Simulation summary

formula & space group & method & remark & mixing enthalpy with respect to Fm-3m SnTe and Fm-3m PbTe [meV/atom] \\
\hline
Pb3SnTe4 & Pm-3m & DFT (PBE) & doubtful: the cell and its end members may not have kept one structure & 4.407 \\